Calculated properties

AlNbO₄ (P4̄m2), external pressure of 5 GPa
functional: PBEsol
cell parameter a: 3.359 angstrom
c-axis length: 5.060 angstrom
density ρ: 5.349 g/cm^3
mean NN distance: 1.895 angstrom
smallest first-neighbour distance of niobium: 1.896 angstrom
maximum first-shell bond length around niobium: 1.896 angstrom

SrPbHf₂O₆ (I4̄2m)
functional: WC
remark: doubtful
hole conductivity effective mass (directional harmonic mean): 1.786 m0

MoC₂ (P6₂22)
functional: LDA
density of electronic states g(E) within roughly 0.2 eV on either side of the Fermi level: 0.372 states/eV per atom

ZrNbCN (P4/mmm)
functional: r2SCAN
softest optical mode frequency at q = 0 (negative if unstable): 196.0 1/cm

LuMgAlC2 (P-4m2)
functional: optB88-vdW
remark: doubtful: it includes the strain energy of another functional's geometry
formation energy: 0.0 eV/atom

InAl₃P₂As₂ (Pm)
functional: PBE
cell parameter a: 7.003 angstrom
unit-cell edge length b: 4.045 angstrom
c-axis length: 7.023 angstrom
density ρ: 3.605 g/cm^3
mean NN distance: 2.447 angstrom
∠(a, c) of the conventional cell: 109.4 degrees

ordered CdS₀.₇₅Te₀.₂₅ (P3m1)
functional: PBEsol
C44: 12.73 GPa
VRH Poisson's ratio: 0.371
longitudinal sound speed in the polycrystalline material: 3.793 km s⁻¹
polycrystalline transverse sound velocity: 1.715 km s⁻¹
elastic-constant Debye temperature TD: 192.0 K

ordered W₀.₂₅Mo₀.₇₅N (P3̄m1), biaxial ε∥ = +1%, (0001) plane
functional: PBE
theoretical band gap: 0.0 eV

NdLaCl4, sheet
functional: HSEsol
total magnetic moment per atom: 0.7 μB per atom

GeSi₂O₆ (C2), biaxial ε∥ = +1%, (001) plane
functional: r2SCAN
remark: doubtful
hole conductivity effective mass (directional harmonic mean): 3.242 m0

GeSn₂N₄ (P2₁/m)
functional: PBEsol
V/N: 15 Å3/atom

In₂Ga₂P₃As (R3m)
functional: r2SCAN
V/N: 24 Å3/atom

W2MoO9 (Cmmm), +1.5% uniaxial strain along [010]
functional: PET-OMat-S (machine-learned potential)
strain-induced change in total energy: 3.440 meV/atom
longitudinal stress in uniaxial tension (+) or compression (−): 4.771 GPa

Cd₂ZnSeTe₂ (P3m1), biaxial ε∥ = +1.5%, (0001) plane
functional: GW (G0W0 from PBE)
theoretical band gap: 1.0 eV

KAlMo₂O₈ (P3̄m1), external pressure of 6 GPa
functional: GW (G0W0 from PBE)
theoretical band gap: 6.4 eV

CoAuIn₃ (P3m1)
functional: MACE-MPA-0 (machine-learned potential)
formation energy: 0.0 eV/atom